Calculated properties

cyclo[C(CH$_2$CH$_2$)CHCHCHCH](ads) + O(ads) → cyclo[C(CH$_2$CH)CHCHCHCH](ads) + OH(ads) on Ir(100) | optB88-vdW//rev-vdW-DF2 (remark: the same calculation in rev-vdW-DF2 missed its lab check; a lower minimum lies just before the saddle) | activation barrier from the separately adsorbed reactants 0.80 eV